DFT results

When a Si atom (in ClH2Si; bonded to 2 H and Cl, and to N of the surface) of reacted SiH2Cl2 (split into ClH2Si (on N) and Cl (on Si)) on bare β-Si3N4(10-10) (coverage 0.76 per nm²) is calculated with r2SCAN+rVV10 (remark: other products may be lower), the bond length Si-H is 1.47 Å, the bond length Si-Cl is 2.07 Å, the bond length Si-N (to the surface) is 1.74 Å and the height above the adsorbate-free surface's top heavy atom is 1.7 Å.